At the r2SCAN level, Mg3RhCu2 (P-3m1, No. 164) shows an imaginary part of the interband dielectric function at 3 eV of 7.2 and an imaginary part of the interband dielectric function at 5 eV of 3.5. At the r2SCAN level, LaMgZn2Ga2 (P-3m1, No. 164) shows an imaginary part of the interband dielectric function at 3 eV of 15 and an imaginary part of the interband dielectric function at 5 eV of 8.0. According to r2SCAN, CaLaRh2Al (Imm2, No. 44) has an imaginary part of the interband dielectric function at 0.5 eV of 46, an imaginary part of the interband dielectric function at 0.75 eV of 42, an imaginary part of the interband dielectric function at 1 eV of 34, an imaginary part of the interband dielectric function at 1.25 eV of 29, an imaginary part of the interband dielectric function at 1.5 eV of 21 and an imaginary part of the interband dielectric function at 2 eV of 13. At the r2SCAN level, Sc3AuSi3 (C2/m, No. 12) shows an imaginary part of the interband dielectric function at 3 eV of 14 and an imaginary part of the interband dielectric function at 5 eV of 10. According to r2SCAN, Ta2RhCu (P4mm, No. 99) has an imaginary part of the interband dielectric function at 3 eV of 22 and an imaginary part of the interband dielectric function at 5 eV of 12. At the r2SCAN level, PdPt5Ga2 (Pbam, No. 55) shows an imaginary part of the interband dielectric function at 3 eV of 17 and an imaginary part of the interband dielectric function at 5 eV of 6.4. According to r2SCAN, SrLaPt2Zn2 (P-3m1, No. 164) has an imaginary part of the interband dielectric function at 3 eV of 9.2 and an imaginary part of the interband dielectric function at 5 eV of 4.2. According to r2SCAN, Pd3PtBi2 (Immm, No. 71) has an imaginary part of the interband dielectric function at 3 eV of 13 and an imaginary part of the interband dielectric function at 5 eV of 7.4. At the r2SCAN level, NiPtGa6 (C2/m, No. 12) shows an imaginary part of the interband dielectric function at 3 eV of 12 and an imaginary part of the interband dielectric function at 5 eV of 6.1. At the r2SCAN level, InGaSn6 (P4/mmm) shows an imaginary part of the interband dielectric function at 3 eV of 7.3 and an imaginary part of the interband dielectric function at 5 eV of 1.3. According to r2SCAN, BaCu5Ga2 (Immm) has an imaginary part of the interband dielectric function at 0.5 eV of 72, an imaginary part of the interband dielectric function at 0.75 eV of 56, an imaginary part of the interband dielectric function at 1 eV of 41, an imaginary part of the interband dielectric function at 1.25 eV of 34, an imaginary part of the interband dielectric function at 1.5 eV of 30 and an imaginary part of the interband dielectric function at 2 eV of 9.3. According to r2SCAN, Rh5Ga4Ge (P4/mmm, No. 123) has an imaginary part of the interband dielectric function at 0.5 eV of 79, an imaginary part of the interband dielectric function at 0.75 eV of 34, an imaginary part of the interband dielectric function at 1 eV of 25, an imaginary part of the interband dielectric function at 1.25 eV of 19, an imaginary part of the interband dielectric function at 1.5 eV of 17 and an imaginary part of the interband dielectric function at 2 eV of 15. At the r2SCAN level, Ta5Nb5Mo2 (C2/m) shows an imaginary part of the interband dielectric function at 3 eV of 20 and an imaginary part of the interband dielectric function at 5 eV of 19. According to r2SCAN, Sc6Te3Se2S (C2/m, No. 12) has an imaginary part of the interband dielectric function at 3 eV of 6.3 and an imaginary part of the interband dielectric function at 5 eV of 7.8. According to r2SCAN, Y4AuO7 (C2/m, No. 12) has an imaginary part of the interband dielectric function at 3 eV of 1.0 and an imaginary part of the interband dielectric function at 5 eV of 1.6. According to r2SCAN, Y2Rh4Ga5 (Fmmm) has an imaginary part of the interband dielectric function at 3 eV of 11 and an imaginary part of the interband dielectric function at 5 eV of 7.0. According to r²SCAN+rVV10, Ni3IrTe8 (C2/m, No. 12) has an imaginary part of the interband dielectric function at 0.5 eV of 72, an imaginary part of the interband dielectric function at 0.75 eV of 46, an imaginary part of the interband dielectric function at 1 eV of 36, an imaginary part of the interband dielectric function at 1.25 eV of 33, an imaginary part of the interband dielectric function at 1.5 eV of 28 and an imaginary part of the interband dielectric function at 2 eV of 20. According to r2SCAN, Mg2HfAl5 (I4/mmm, No. 139) has an imaginary part of the interband dielectric function at 3 eV of 25 and an imaginary part of the interband dielectric function at 5 eV of 5.1. At the r2SCAN level, Ca3NTe (Pm-3m) shows an imaginary part of the interband dielectric function at 0.5 eV of 21, an imaginary part of the interband dielectric function at 0.75 eV of 14, an imaginary part of the interband dielectric function at 1 eV of 3.5, an imaginary part of the interband dielectric function at 1.25 eV of 1.8, an imaginary part of the interband dielectric function at 1.5 eV of 2.0 and an imaginary part of the interband dielectric function at 2 eV of 1.2. According to r2SCAN, La2Mg3Pd2Al (Cm, No. 8) has an imaginary part of the interband dielectric function at 3 eV of 8.9 and an imaginary part of the interband dielectric function at 5 eV of 6.7. According to r2SCAN, Hf4MoS (C2/m, No. 12) has an imaginary part of the interband dielectric function at 3 eV of 17 and an imaginary part of the interband dielectric function at 5 eV of 10. According to r²SCAN+rVV10, La6NSe3S2 (C2/m, No. 12) has an imaginary part of the interband dielectric function at 0.5 eV of 83, an imaginary part of the interband dielectric function at 0.75 eV of 43, an imaginary part of the interband dielectric function at 1 eV of 20, an imaginary part of the interband dielectric function at 1.25 eV of 8.3, an imaginary part of the interband dielectric function at 1.5 eV of 4.2 and an imaginary part of the interband dielectric function at 2 eV of 2.0. At the r2SCAN level, Ba2Pt5Cu5 (Pmmm, No. 47) shows an imaginary part of the interband dielectric function at 0.5 eV of 11, an imaginary part of the interband dielectric function at 0.75 eV of 12, an imaginary part of the interband dielectric function at 1 eV of 13, an imaginary part of the interband dielectric function at 1.25 eV of 22, an imaginary part of the interband dielectric function at 1.5 eV of 32 and an imaginary part of the interband dielectric function at 2 eV of 27. According to r2SCAN, Sc3AgN (Imma, No. 74) has an imaginary part of the interband dielectric function at 3 eV of 9.9 and an imaginary part of the interband dielectric function at 5 eV of 6.8.